{"compound": "Mg6Cd2S5Te3", "space_group": "P3m1", "system": "+1% biaxial strain parallel to (0001), zero out-of-plane strain", "method": "TASK", "electron effective mass [m_e]": 0.40}
{"compound": "HfTe3Se", "space_group": "Ama2", "method": "SevenNet-l3i5 (machine-learned potential)", "shear modulus (Hill average) [GPa]": 10.88, "Young's modulus (Hill average) [GPa]": 27.51, "Poisson's ratio (Hill average)": 0.265, "longitudinal speed of sound in a polycrystal [km/s]": 2.233, "transverse speed of sound in a polycrystal [km/s]": 1.263, "elastic Debye temperature [K]": 132.9}
{"compound": "Mg2Pb2SSe3", "space_group": "P3m1", "system": "fixed Pb2Cd2SSe3 cell", "method": "GLLB-SC", "electron effective mass [m_e]": 0.52}
{"compound": "VNbTi2Si4", "space_group": "Pmmm", "system": "-1.5% biaxial strain parallel to (010)", "method": "r²SCAN", "lattice constant a [Å]": 3.464, "lattice constant b [Å]": 4.448, "lattice constant c [Å]": 7.353, "density [g/cm³]": 5.158, "mean distance to the nearest neighbour [Å]": 2.505, "shortest distance from Si to its first shell of neighbours [Å]": 2.481}
{"compound": "akimotoite (MgSiO3)", "system": "+1.5% biaxial strain parallel to (11-20)", "method": "AM05", "theoretical smallest direct gap [eV]": 6.048, "observed": "unstrained MgSiO3 (enstatite, Pbca): band gap = 8.8 eV (300 K, normal-incidence specular reflectance)"}
{"compound": "TiRuAl", "space_group": "Amm2", "method": "rev-vdW-DF2", "volume [Å³/atom]": 15}
{"compound": "Ir2ZnGe", "space_group": "Fm-3m", "method": "HSE12s", "theoretical band gap [eV]": 0.0}
{"compound": "Mn3N2", "space_group": "I4/mmm", "system": "+2% biaxial strain parallel to (001), zero out-of-plane strain", "method": "GGA-PBEsol", "remark": "not the ground state; doubtful: a control may not isolate what it is meant to, or may not be quite as described", "energy relative to the unstrained cell [meV/atom]": 17.07, "mean in-plane stress, positive in tension [GPa]": 7.166}
{"compound": "W2PbSrO8", "space_group": "I-4", "method": "LC-ωPBE", "theoretical smallest direct gap [eV]": 10.43}
{"compound": "PbCd3SeTe3", "space_group": "P3m1", "method": "r2SCAN0", "theoretical band gap [eV]": 2.1}
{"compound": "Ag2KPSe4", "space_group": "I222", "method": "rSCAN", "theoretical band gap [eV]": 0.7}
{"compound": "Pd6RhMn", "space_group": "Fmmm", "method": "MACE-MPA-0 (machine-learned potential)", "formation energy [eV/atom]": -0.1}
{"compound": "V2MgO4", "space_group": "Cmcm", "system": "antiferromagnetic order between adjacent (010) planes", "method": "GGA-PBEsol", "magnetic moment [μB/atom]": 0.0}
{"compound": "SnAl2Te", "space_group": "I-42d", "system": "fixed Al2SnSe cell", "method": "GGA-PBEsol", "elastic constant C13 [GPa]": 64.16, "elastic constant C33 [GPa]": 96.40, "elastic constant C44 [GPa]": 29.52, "Poisson's ratio (Hill average)": 0.363, "longitudinal speed of sound in a polycrystal [km/s]": 4.735, "transverse speed of sound in a polycrystal [km/s]": 2.194}
{"compound": "In3Se2S", "space_group": "P3m1", "method": "PET-OMat-S+D3(BJ) (machine-learned potential)", "lowest optical phonon at the zone centre (negative if imaginary) [cm⁻¹]": 13.50}
{"compound": "NiTiGe", "space_group": "P-62m", "system": "-1.6% biaxial strain parallel to (10-10)", "method": "PET-MAD-S 1.6 (machine-learned potential)", "volume [Å³/atom]": 13}
{"compound": "ZnNi3Y2Ge4", "space_group": "P-4m2", "system": "P = 16 GPa", "method": "LDA", "theoretical band gap [eV]": 0.0}
{"compound": "Mo2NiSi2", "space_group": "C2/m", "method": "r²SCAN", "volume [Å³/atom]": 13}
{"compound": "Cu2VZrSi4", "space_group": "P4mm", "method": "PBEsol+DMFT", "theoretical band gap [eV]": 0.0}
{"compound": "BaSbO3", "space_group": "Pm-3m", "system": "P = 2 GPa", "method": "PET-OMAD-S (machine-learned potential)", "bulk modulus [GPa]": 131}
{"compound": "NaNCO", "space_group": "Cmcm", "system": "fixed AgNCO cell", "method": "optB86b-vdW+U", "theoretical smallest direct gap [eV]": 4.912}
{"compound": "Sr2HgPBi", "space_group": "P21/m", "method": "r²SCAN", "volume [Å³/atom]": 33}
{"compound": "In4HgSb4Se", "space_group": "R3m", "system": "under uniaxial strain of +1.6% in the [11-20] direction", "method": "SOGGA", "energy relative to the unstrained cell [meV/atom]": 1.202, "uniaxial stress, positive in tension [GPa]": 0.777}
{"compound": "CdGePBi", "space_group": "I212121", "method": "GGA-PBEsol", "formation energy [eV/atom]": 0.1}